Simulation summary

formula & system & method & remark & result \\
\hline
bare Mo(110) surface & band of the symmetric Mo-N stretch of N bonded to two C and two Mo (mixed with the motion of the slab's own bonds; one mode per cell) at the reacting site after the step SiMe3(NMe2) → SiMe3* + NMe2*, computational cell 1.1 nm² in area & GGA-PBEsol & not checked against measurements; the product may have lower forms & IR band intensity per simulation cell (electric field along the surface normal) 0.8 km/mol \\
bare WC(0001), ending in W & ordered monolayer of the amine C10H6F17N (R-NH2 → RNH2*, R = 1H,1H,2H,2H-perfluorodecyl), coverage 3.42 molecules nm⁻², 1 per surface cell & r2SCAN+rVV10 on rev-vdW-DF2 geometries & this kind of calculation missed its lab check; such changes were mostly too negative & WF shift vs. uncoated substrate -1.45 eV \\
cubic diamond (C) & (B$_\text{C}$ + Al$_\text{C}$) complex, charge -1, spin 1/2, about C3v symmetry, nucleus: C with 3 C at 1.50 to 1.51 Å and 1 Al at 1.78 Å, 2.98 Å from the atom with the most spin, mean of 3 alike & PBEsol on HSE06 geometries & - & isotropic ¹³C hyperfine coupling constant 7.82 MHz; dipolar ¹³C hyperfine coupling constant T (A∥ = a$_{iso}$ + 2T) 3.23 MHz; Voronoi spin population of the atom 0.023 electrons \\
hexagonal BN & Mg$_\text{B}$ center, N↑ − N↓ equivalent to 1 μB at q = 0 and 0 μB at q = -1 & DD-r2SCAN + one-dimensional multiphonon theory with HSE06 coupling & it has rearranged away from the named sites; from an extrapolated curve; other routes probably dominate; such values missed their lab check badly, and real capture can be far faster & hole-capture cross section of the -1 charge state at 300 K, direct multiphonon process 1.1e-19 cm² \\